Simulation summary

r²SCAN-D4//rev-vdW-DF2 predicts that solid Zn(C8H14NO)2 (C8H14NO has SMILES CCCN=C(C)C=C(C)[O-]) (molecular solid, space group C2, 2 formula units in the primitive cell) (remark: the same calculation in rev-vdW-DF2 missed its lab check on differences between like compounds; melting and decomposition are ignored; this method overstates metal-organics' vapor pressures, on average over tenfold) has a log10 of the 25 °C saturation vapor pressure in Pa of -3.8, a log10 of the 125 °C saturation vapor pressure in Pa of 1.9, a log10 of the 175 °C saturation vapor pressure in Pa of 3.7, a log10 of the 225 °C saturation vapor pressure in Pa of 5.2 and a sublimation point at 1 Torr of 405 K.

PBE0-D4//rev-vdW-DF2 predicts that solid Ru(C5Me5)(CO)2Cl (molecular solid, space group P-1, 2 f.u. per primitive cell, ordered approximation to the disordered crystal) (remark: the same calculation in rev-vdW-DF2 missed its lab check on differences between like compounds; melting and decomposition are ignored; this method overstates metal-organics' vapor pressures, on average over tenfold) has a log10 of the 25 °C saturation vapor pressure in Pa of -0.3, a log10 of the 75 °C saturation vapor pressure in Pa of 2.1, a log10 of the 125 °C saturation vapor pressure in Pa of 3.9, a log10 of the 175 °C saturation vapor pressure in Pa of 5.3 and a sublimation point at 1 Torr of 349 K.